Computed values

Experiment gives BaHBr (P4/nmm) a density of 4.69 g/cm³ (PbFCl type). When matlockite-type barium hydride bromide is calculated with r2SCAN+rVV10, the theoretical density is 4.85 g/cm3, the formation energy with respect to competing phases is -50 meV atom⁻¹ and the E_coh per atom is 3.71 eV/atom.
When CaAuSb in No. 186 is calculated with r2SCAN with spin-orbit coupling, the E_inv (r2SCAN, negative for inverted bands) is -0.75 eV.